{"formula": "pyrite-type CoTe2", "xc": "r2SCAN meta-GGA", "D(EF) with spin-orbit interaction [per eV per atom]": 0.28}
{"formula": "Ba2Pt2Au intermetallic", "sg": "Immm, No. 71", "xc": "r2SCAN meta-GGA", "D(EF) with spin-orbit interaction [per eV per atom]": 0.38}
{"formula": "AuBi3 intermetallic", "sg": "P21/m, No. 11", "xc": "r2SCAN+rVV10", "D(EF) with spin-orbit interaction [per eV per atom]": 0.50}
{"formula": "ScNbW4 intermetallic", "sg": "F-43m, No. 216", "xc": "r2SCAN meta-GGA", "D(EF) with spin-orbit interaction [per eV per atom]": 0.35, "cohesive energy per atom with spin-orbit coupling (SOC) [eV per atom]": 6.77}
{"formula": "TaPd4Cu3 intermetallic", "sg": "I4/mmm, No. 139", "xc": "r2SCAN meta-GGA", "D(EF) with spin-orbit interaction [per eV per atom]": 0.46}
{"formula": "HfTiNbPd intermetallic", "sg": "P4mm, No. 99", "xc": "r2SCAN meta-GGA", "D(EF) with spin-orbit interaction [per eV per atom]": 0.80}
{"formula": "cerium americium nitride (CeAm2N3)", "sg": "Immm, No. 71", "xc": "r2SCAN meta-GGA", "D(EF) with spin-orbit interaction [per eV per atom]": 1.21}
{"formula": "Pd3Cu2Au4", "sg": "C2/m", "xc": "r2SCAN meta-GGA", "D(EF) with spin-orbit interaction [per eV per atom]": 0.29}
{"formula": "Sc2PtGe2", "sg": "P4/mbm", "xc": "r2SCAN meta-GGA", "D(EF) with spin-orbit interaction [per eV per atom]": 0.40}
{"formula": "Sn3AsS2", "sg": "I4/mmm, No. 139", "xc": "r2SCAN meta-GGA", "D(EF) with spin-orbit interaction [per eV per atom]": 0.18}
{"formula": "ScPt6In intermetallic", "sg": "P4/mmm, No. 123", "xc": "r2SCAN meta-GGA", "D(EF) with spin-orbit interaction [per eV per atom]": 0.72}
{"formula": "francium gallium phosphide (FrGaP)", "sg": "Immm, No. 71", "xc": "r2SCAN+rVV10", "D(EF) with spin-orbit interaction [per eV per atom]": 0.26}